DFT results

At the DFT-LDA level, Si at the In position in scandium indium nitride (Sc5InN6) (P-3m1) (substitution level 1/4) shows a calculated E_gap (HOMO-LUMO) of 0.000 eV.